Computed values

We ran r2SCAN meta-GGA on tetragonal CuThPO (P4/nmm, no. 129) and found that its real part of the relative permittivity at 633 nm is 20 and its ε_2 at 633 nm is 9.0.